DFT-PBEsol gives Al4CuPt2 [P4/mmm] (remark: without LO-TO splitting) a highest-frequency Γ mode without LO–TO splitting of 343 cm-1.